Formula	Space group	System	Theory	Remark	Formation energy from the elements [eV per atom]	experimental value
Al3N6Sc2Y	Amm2	-	r²SCAN	-	-1.6	-
GeScInSe4	I-4m2	-	PET-OMat-S (machine-learned potential)	-	-0.7	-
Ge3PbS2Se2	Imm2	-	MACE-MPA-0 (machine-learned potential)	-	-0.3	-
Co3PtRh	R3m	-	LDA	doubtful: it includes the strain energy of another functional's geometry	0.1	-
ordered Ba0.5Sr0.5ZrO3	Pmm2	-	LDA	-	-3.9	-
NaLiBa2Sb2	P-62m	-	PBE+D3(BJ)	-	-1.0	-
Ca2NbO6Sn	I4/m	-	WC	-	-2.7	-
PbSiSn2	R3m	-	RPBE	-	0.2	-
zinc metasilicate	R32	-	PBE	doubtful: it includes the strain energy of another functional's geometry	-2.0	ZnSiO3 (phase not stated): formation enthalpy = -1260 kJ/mol (298 K)
Al8BaZr	C2/m	-	LAK	doubtful: it includes the strain energy of another functional's geometry	-0.2	-
ordered CuIn0.5Al0.5Se2	P-3m1	-	r²SCAN	-	-0.5	-
fluorite-type LaH2	Fm-3m	started as fluorite	PW91	-	-0.6	formation enthalpy = -210 kJ/mol